Computed values

RPBE-D3(0) on r2SCAN+rVV10 geometries predicts that one NH3 molecule on free-standing monolayer h-BN with a ten-atom hole (two fused rings) whose 8 rim atoms each carry one H (the relaxed defect's two sides differ, and one is called the upper) (remark: r2SCAN+rVV10 missed its lab check on the few such cases measured; a lower path may be missing; partly strain, at r2SCAN+rVV10's lattice constant) has a barrier to pass through the sheet from its physisorption well on the upper side of 0.155 eV.